Relaxed structures from a DFT study of AlH3(N(CH3)3) adsorbed on Al/Rh-terminated RhAl(110) precovered with 3.0 PF3 per nm²

They can include metastable forms and reference structures, such as a clean host or a free molecule. Learned potentials proposed many of the starting structures, and made any amorphous part.

A slab (Al33C3F9H12NP3Rh32), relaxed in rev-vdW-DF2 with the first 32 atoms held:
93
Lattice="10.3569 0 0 -3.4523 9.7646 0 0 0 25" pbc="T T F"
Rh 0.863 1.221 6
Al 3.452 1.221 6
Rh 6.042 1.221 6
Al 8.631 1.221 6
Al 0 3.662 6
Rh 2.589 3.662 6
Al 5.178 3.662 6
Rh 7.768 3.662 6
Rh -0.863 6.103 6
Al 1.726 6.103 6
Rh 4.315 6.103 6
Al 6.905 6.103 6
Al -1.726 8.544 6
Rh 0.863 8.544 6
Al 3.452 8.544 6
Rh 6.042 8.544 6
Al 0 0 8.114
Rh 2.589 0 8.114
Al 5.178 0 8.114
Rh 7.768 0 8.114
Rh -0.863 2.441 8.114
Al 1.726 2.441 8.114
Rh 4.315 2.441 8.114
Al 6.905 2.441 8.114
Al -1.726 4.882 8.114
Rh 0.863 4.882 8.114
Al 3.452 4.882 8.114
Rh 6.042 4.882 8.114
Rh -2.589 7.324 8.114
Al 0 7.324 8.114
Rh 2.589 7.324 8.114
Al 5.179 7.324 8.114
Rh 0.863 1.225 10.244
Al 3.458 1.23 10.231
Rh 6.066 1.188 10.209
Al 8.634 1.223 10.234
Al 5.181 3.648 10.223
Al 0.007 3.67 10.227
Rh 2.586 3.666 10.159
Rh 7.771 3.663 10.249
Rh -0.857 6.104 10.164
Al 1.723 6.098 10.218
Rh 4.329 6.086 10.238
Al 6.912 6.113 10.232
Al -1.735 8.539 10.23
Al 3.449 8.535 10.245
Rh 6.014 8.56 10.188
Rh 0.857 8.557 10.261
Rh 4.319 2.468 12.221
Rh 0.865 4.881 12.235
Rh -2.577 7.32 12.234
Al 6.893 2.394 12.336
Al 1.781 2.473 12.331
Al -1.711 4.942 12.341
Al -0.005 7.289 12.346
Al 5.241 7.297 12.348
Al 6.893 9.731 12.344
Al 5.097 0.084 12.443
Al 3.428 4.847 12.36
Rh 2.626 7.263 12.392
Rh 4.369 9.745 12.382
Rh 2.542 0.007 12.454
Rh -0.842 2.47 12.455
Rh 6.053 4.849 12.47
H 7.904 0.197 14.048
H 2.279 7.043 14.011
Al 3.128 8.723 14.275
H 1.794 9.727 14.332
P -0.579 2.836 14.578
P 5.936 4.661 14.608
P -1.012 9.617 14.605
F 0.862 2.837 15.272
F -1.08 4.183 15.281
F 6.354 3.318 15.373
F 4.543 4.84 15.393
F -0.405 8.345 15.378
F -2.419 9.582 15.373
F 3.108 0.933 15.568
F 6.752 5.641 15.57
F 9.108 1.861 15.663
H 5.243 7.404 15.985
H 5.489 9.17 16.117
N 3.461 8.54 16.24
H 7.038 0.891 16.449
H 3 6.467 16.35
C 4.914 8.317 16.493
H 1.606 7.565 16.595
H 5.415 0.2 16.747
C 2.672 7.409 16.806
C 6.491 0.051 16.895
H 5.084 8.206 17.577
H 2.83 7.366 17.896
H 3.267 9.76 17.972

A slab (Al33C3F9H12NP3Rh32), relaxed in rev-vdW-DF2 with the first 32 atoms held:
93
Lattice="10.3569 0 0 -3.4523 9.7646 0 0 0 25" pbc="T T F"
Rh 0.863 1.221 6
Al 3.452 1.221 6
Rh 6.042 1.221 6
Al 8.631 1.221 6
Al 0 3.662 6
Rh 2.589 3.662 6
Al 5.178 3.662 6
Rh 7.768 3.662 6
Rh -0.863 6.103 6
Al 1.726 6.103 6
Rh 4.315 6.103 6
Al 6.905 6.103 6
Al -1.726 8.544 6
Rh 0.863 8.544 6
Al 3.452 8.544 6
Rh 6.042 8.544 6
Al 0 0 8.114
Rh 2.589 0 8.114
Al 5.178 0 8.114
Rh 7.768 0 8.114
Rh -0.863 2.441 8.114
Al 1.726 2.441 8.114
Rh 4.315 2.441 8.114
Al 6.905 2.441 8.114
Al -1.726 4.882 8.114
Rh 0.863 4.882 8.114
Al 3.452 4.882 8.114
Rh 6.042 4.882 8.114
Rh -2.589 7.324 8.114
Al 0 7.324 8.114
Rh 2.589 7.324 8.114
Al 5.179 7.324 8.114
Rh 0.903 1.188 10.207
Al 3.46 1.235 10.23
Rh 6.067 1.189 10.207
Al 8.64 1.233 10.206
Al -0.012 3.647 10.223
Rh 2.54 3.695 10.2
Al 5.166 3.652 10.222
Rh 7.722 3.69 10.21
Rh -0.816 6.073 10.206
Al 1.733 6.114 10.249
Rh 4.335 6.09 10.236
Al 6.918 6.118 10.232
Al -1.725 8.527 10.232
Al 3.448 8.534 10.248
Rh 6.014 8.565 10.186
Rh 0.861 8.559 10.263
Rh 9.488 2.433 12.208
Rh 4.312 2.471 12.211
Rh -2.568 7.317 12.229
Al 1.732 2.446 12.323
Al 6.897 2.408 12.331
Al 8.626 4.89 12.336
Al 5.252 7.319 12.339
Al 5.109 0.089 12.441
Al 3.456 4.856 12.351
Al -0.01 7.325 12.359
Rh 2.628 7.289 12.396
Al 6.903 9.739 12.352
Rh 4.387 9.758 12.381
Rh 2.555 0.022 12.468
Rh 0.843 4.862 12.476
Rh 6.052 4.866 12.481
H 7.921 0.473 13.971
H 2.62 7.114 14.096
Al 3.198 8.817 14.28
H 5.286 0.011 14.356
P 2.466 0.102 14.625
P 0.717 4.669 14.634
P 6.085 4.75 14.627
F -0.231 3.603 15.344
F 1.054 0.204 15.382
F 6.328 3.369 15.399
F 3.156 1.273 15.459
F 2.018 4.33 15.495
F 4.817 5.188 15.509
F 7.143 5.584 15.487
F 0.263 5.909 15.531
F -0.423 8.68 15.536
H 5.712 9.254 15.929
H 5.348 7.503 15.986
N 3.663 8.78 16.225
H 7.41 1.121 16.273
C 5.11 8.481 16.42
H 3.082 6.756 16.523
H 5.75 0.587 16.668
H 1.769 7.954 16.729
C 6.816 0.361 16.797
C 2.832 7.749 16.913
H 5.34 8.463 17.498
H 7.075 0.366 17.867
H 3.033 7.782 17.996

A slab (Al33C3F9H12NP3Rh32), relaxed in rev-vdW-DF2 with the first 32 atoms held:
93
Lattice="10.3569 0 0 -3.4523 9.7646 0 0 0 25" pbc="T T F"
Rh 0.863 1.221 6
Al 3.452 1.221 6
Rh 6.042 1.221 6
Al 8.631 1.221 6
Al 0 3.662 6
Rh 2.589 3.662 6
Al 5.178 3.662 6
Rh 7.768 3.662 6
Rh -0.863 6.103 6
Al 1.726 6.103 6
Rh 4.315 6.103 6
Al 6.905 6.103 6
Al -1.726 8.544 6
Rh 0.863 8.544 6
Al 3.452 8.544 6
Rh 6.042 8.544 6
Al 0 0 8.114
Rh 2.589 0 8.114
Al 5.178 0 8.114
Rh 7.768 0 8.114
Rh -0.863 2.441 8.114
Al 1.726 2.441 8.114
Rh 4.315 2.441 8.114
Al 6.905 2.441 8.114
Al -1.726 4.882 8.114
Rh 0.863 4.882 8.114
Al 3.452 4.882 8.114
Rh 6.042 4.882 8.114
Rh -2.589 7.324 8.114
Al 0 7.324 8.114
Rh 2.589 7.324 8.114
Al 5.179 7.324 8.114
Rh 0.862 1.218 10.246
Al 3.457 1.22 10.236
Rh 2.62 3.643 10.187
Al 0.013 3.671 10.229
Al 5.189 3.653 10.247
Rh -0.867 6.106 10.163
Al 1.726 6.104 10.218
Rh 4.345 6.08 10.184
Al 6.91 6.115 10.204
Al -1.743 8.537 10.224
Al 3.432 8.531 10.231
Rh 0.813 8.575 10.206
Rh 5.992 8.578 10.212
Rh 6.066 1.216 10.261
Al 8.632 1.224 10.269
Rh 7.781 3.644 10.254
Rh 0.857 4.892 12.23
Rh 2.561 7.315 12.211
Rh 7.755 7.331 12.212
Al 1.764 2.48 12.317
Al -1.722 4.945 12.309
Al 5.158 7.29 12.317
Al 1.711 9.741 12.331
Rh 4.286 2.45 12.383
Al 3.388 4.934 12.378
Rh 6.023 4.934 12.371
Al 0.022 7.269 12.397
Al 6.892 9.754 12.356
Al 6.997 2.392 12.461
Rh -0.794 2.469 12.468
Rh -0.884 9.733 12.461
Rh 4.307 9.703 12.509
H 6.348 5.194 13.989
H 4.134 2.321 14.061
Al 5.486 3.524 14.279
H 6.842 2.584 14.411
P -0.531 3.016 14.563
P 4.184 9.276 14.645
P -0.925 9.464 14.612
F 0.877 3.377 15.238
F -1.307 4.281 15.187
F 3.378 8.014 15.208
F -1.514 8.165 15.318
F 0.449 9.484 15.437
F 5.52 8.964 15.465
F 1.781 0.746 15.562
F 7.016 0.521 15.716
F 9.381 2.013 15.721
H 3.159 4.829 15.658
H 4.533 5.967 15.78
N 5.027 3.941 16.177
C 4.067 5.081 16.224
H 3.457 2.517 16.34
H 6.744 5.175 16.408
H 5.088 1.885 16.726
C 4.414 2.745 16.825
H 6.975 3.465 16.878
C 6.277 4.311 16.9
H 3.797 5.293 17.271
H 4.24 2.96 17.892
H 6.033 4.57 17.943

A slab (Al33C3F9H12NP3Rh32), relaxed in rev-vdW-DF2 with the first 32 atoms held:
93
Lattice="10.3569 0 0 -3.4523 9.7646 0 0 0 25" pbc="T T F"
Rh 0.863 1.221 6
Al 3.452 1.221 6
Rh 6.042 1.221 6
Al 8.631 1.221 6
Al 0 3.662 6
Rh 2.589 3.662 6
Al 5.178 3.662 6
Rh 7.768 3.662 6
Rh -0.863 6.103 6
Al 1.726 6.103 6
Rh 4.315 6.103 6
Al 6.905 6.103 6
Al -1.726 8.544 6
Rh 0.863 8.544 6
Al 3.452 8.544 6
Rh 6.042 8.544 6
Al 0 0 8.114
Rh 2.589 0 8.114
Al 5.178 0 8.114
Rh 7.768 0 8.114
Rh -0.863 2.441 8.114
Al 1.726 2.441 8.114
Rh 4.315 2.441 8.114
Al 6.905 2.441 8.114
Al -1.726 4.882 8.114
Rh 0.863 4.882 8.114
Al 3.452 4.882 8.114
Rh 6.042 4.882 8.114
Rh -2.589 7.324 8.114
Al 0 7.324 8.114
Rh 2.589 7.324 8.114
Al 5.179 7.324 8.114
Al 3.442 1.208 10.23
Al 8.623 1.211 10.249
Rh 0.816 1.256 10.2
Rh 2.633 3.635 10.207
Rh 7.812 3.628 10.207
Al 0.01 3.678 10.223
Al 5.195 3.667 10.233
Rh -0.905 6.136 10.21
Al 1.718 6.09 10.206
Rh 4.287 6.122 10.185
Al 6.895 6.085 10.232
Rh 0.902 8.53 10.207
Rh 6.061 8.53 10.237
Al -1.721 8.559 10.221
Al 3.461 8.551 10.248
Rh 6.026 1.218 10.263
Rh 0.868 4.891 12.208
Rh 6.054 4.865 12.229
Rh -0.892 9.758 12.211
Al 1.723 2.434 12.323
Al 8.622 4.885 12.336
Al 0.03 7.341 12.33
Al 5.208 7.256 12.339
Al 0.026 0.006 12.35
Al 5.072 0.036 12.441
Al 6.9 2.45 12.36
Al 3.476 4.893 12.351
Rh 2.619 7.259 12.381
Rh 4.36 9.739 12.397
Rh -0.851 2.467 12.476
Rh 4.283 2.466 12.469
Rh -2.569 7.32 12.481
H 2.203 7.015 13.971
H 7.976 0.038 14.097
Al 3.11 8.691 14.28
H 1.752 9.658 14.361
P 4.175 2.524 14.626
P -0.712 2.651 14.635
P -2.439 7.335 14.627
F -0.018 3.897 15.344
F 3.6 3.819 15.38
F -1.051 7.563 15.391
F 0.035 1.534 15.497
F 3.305 1.48 15.459
F 5.481 2.397 15.538
F 8.324 2.672 15.53
F 7.484 6.064 15.492
F 7.092 8.391 15.509
H 3.598 6.179 15.915
H 5.101 7.148 15.993
N 3.302 8.259 16.224
H 1.444 7.226 16.263
C 4.099 7.015 16.416
H 4.983 9.525 16.533
H 6.845 0.557 16.736
H 1.341 8.967 16.656
C 1.936 8.055 16.789
C 3.964 9.402 16.919
H 4.189 6.799 17.494
H 2.019 7.812 17.86
H 4.002 9.198 18.001

A slab (Al32F9P3Rh32), relaxed in rev-vdW-DF2 with the first 32 atoms held:
76
Lattice="10.3569 0 0 -3.4523 9.7646 0 0 0 25" pbc="T T F"
Rh 0.863 1.221 6
Al 3.452 1.221 6
Rh 6.042 1.221 6
Al 8.631 1.221 6
Al 0 3.662 6
Rh 2.589 3.662 6
Al 5.178 3.662 6
Rh 7.768 3.662 6
Rh -0.863 6.103 6
Al 1.726 6.103 6
Rh 4.315 6.103 6
Al 6.905 6.103 6
Al -1.726 8.544 6
Rh 0.863 8.544 6
Al 3.452 8.544 6
Rh 6.042 8.544 6
Al 0 0 8.114
Rh 2.589 0 8.114
Al 5.178 0 8.114
Rh 7.768 0 8.114
Rh -0.863 2.441 8.114
Al 1.726 2.441 8.114
Rh 4.315 2.441 8.114
Al 6.905 2.441 8.114
Al -1.726 4.882 8.114
Rh 0.863 4.882 8.114
Al 3.452 4.882 8.114
Rh 6.042 4.882 8.114
Rh -2.589 7.324 8.114
Al 0 7.324 8.114
Rh 2.589 7.324 8.114
Al 5.179 7.324 8.114
Al 3.441 1.205 10.246
Rh 5.999 1.247 10.21
Al 8.617 1.201 10.243
Rh 0.823 1.251 10.21
Rh 2.633 3.636 10.21
Rh 7.81 3.633 10.21
Al 0.013 3.68 10.245
Al 5.189 3.674 10.247
Rh -0.902 6.135 10.21
Al 1.727 6.104 10.236
Rh 4.317 6.103 10.177
Al 6.894 6.087 10.246
Rh 0.862 8.545 10.177
Al 3.451 8.543 10.235
Rh 6.081 8.513 10.21
Al -1.718 8.558 10.247
Rh 2.581 -0.001 12.244
Rh 0.869 4.891 12.23
Rh 6.044 4.875 12.244
Rh 2.589 7.324 12.247
Rh 4.306 9.752 12.227
Al 6.908 2.425 12.36
Al 1.734 2.457 12.361
Al -1.713 4.895 12.361
Al 3.441 4.931 12.421
Al 0.049 7.329 12.421
Al 5.132 7.317 12.424
Al 1.735 9.719 12.425
Al 6.888 9.762 12.36
Rh -0.863 2.441 12.469
Rh 4.316 2.438 12.462
Rh 7.765 7.322 12.462
P -0.82 2.497 14.649
P 4.351 2.474 14.64
P -2.575 7.364 14.64
F 0.564 2.383 15.411
F 5.739 2.526 15.402
F 3.65 3.653 15.428
F 8.994 3.775 15.413
F -1.227 7.124 15.431
F -3.019 8.681 15.403
F 3.72 1.282 15.462
F 8.756 1.416 15.49
F 6.886 6.352 15.459
